gas-phase reaction RhI3 → RhI2 + I by r²SCAN-D4//PBE0-D3(BJ) (remark: not checked against measurements; a ground state's spin is unsure) => bond dissociation enthalpy at 298 K 176.5 kJ/mol
gas-phase reaction TaF4(OtBu) → TaF3(OtBu) + F by PBE0-D3(BJ) => bond dissociation enthalpy at 298 K 572.5 kJ/mol, ΔS of reaction at T = 298 K and p = 1 bar 155 J/(mol K)
gas-phase reaction MoPhCl5 → MoCl5 + Ph by r²SCAN-D4//PBE0-D3(BJ) (remark: not checked against measurements) => bond dissociation enthalpy at 298 K 82.2 kJ/mol
gas-phase reaction GeCl3(OSiMe3) → GeCl3 + OSiMe3 by PBE0-D3(BJ) (remark: not checked against measurements) => bond dissociation enthalpy at 298 K 410.9 kJ/mol, ΔS of reaction at T = 298 K and p = 1 bar 188 J/(mol K)
gas-phase reaction YCl3(NHMe2) → YCl3 + HNMe2 by ωB97M(2)//PBE0-D3(BJ) (remark: not checked against measurements) => bond dissociation enthalpy at 298 K 165.4 kJ/mol
gas-phase reaction SnI4 → SnI3 + I by PBE0-D3(BJ) => bond dissociation enthalpy at 298 K 215.6 kJ/mol, ΔS of reaction at T = 298 K and p = 1 bar 153 J/(mol K)
gas-phase reaction CdI → Cd + I by r²SCAN-D4//PBE0-D3(BJ) => bond dissociation enthalpy at 298 K 115.4 kJ/mol
gas-phase reaction BiMeCl2 → BiCl2 + Me by CCSD(T)//PBE0-D3(BJ) (remark: not checked against measurements) => bond dissociation enthalpy at 298 K 211.3 kJ/mol
gas-phase reaction SiI2 → SiI + I by r²SCAN-D4//PBE0-D3(BJ) => bond dissociation enthalpy at 298 K 270.0 kJ/mol
gas-phase reaction HfCl(NH2)3 → HfCl(NH2)2 + NH2 by CCSD(T)//PBE0-D3(BJ) (remark: not checked against measurements) => bond dissociation enthalpy at 298 K 444.4 kJ/mol
gas-phase reaction Rh(hfac)(C2H4)2 → Rh(hfac)(C2H4) + C2H4, hfac: hexafluoroacetylacetonato by PBE0-D3(BJ) (remark: not checked against measurements) => bond dissociation enthalpy at 298 K 179.2 kJ/mol, ΔS of reaction at T = 298 K and p = 1 bar 179 J/(mol K)
the gas-phase reaction SiF3(dmae) → SiF3 + dmae, dmae: 2-dimethylaminoethoxo by CCSD(T)//PBE0-D3(BJ) (remark: not checked against measurements) => bond dissociation enthalpy at 298 K 557.8 kJ/mol
the gas-phase reaction TaHF4 → TaHF3 + F by PBE0-D3(BJ) => bond dissociation enthalpy at 298 K 572.3 kJ/mol, ΔS of reaction at T = 298 K and p = 1 bar 152 J/(mol K)
gas-phase reaction Zn(NH2)(NMe2) → Zn(NH2) + NMe2 by r²SCAN-D4//PBE0-D3(BJ) (remark: not checked against measurements) => bond dissociation enthalpy at 298 K 266.6 kJ/mol
gas-phase reaction YCp2H → YCp2 + H by PBE0-D3(BJ) (remark: not checked against measurements) => bond dissociation enthalpy at 298 K 299.1 kJ/mol, ΔS of reaction at T = 298 K and p = 1 bar 106 J/(mol K)
gas-phase reaction SeHF → SeH + F by CCSD(T)//PBE0-D3(BJ) => bond dissociation enthalpy at 298 K 313.5 kJ/mol